Calculated properties

SbTaF$_8$ (C2/m, #12) by DFT-PBE → calculated bandgap energy 0.53 eV
ZnMg$_7$O$_8$ (P2/m, #10), +3% equibiaxial strain in (010) by HSE06@PBE → calculated bandgap energy 4.92 eV
Ti$_2$Ta$_3$C$_5$ (C2/m, #12), +1.5% strain applied along the [010] axis by AM05 → calculated bandgap energy 0.00 eV
HgCdPBr (Pmm2, #25), pressure: 2 GPa by DFT-PBEsol → calculated bandgap energy 1.02 eV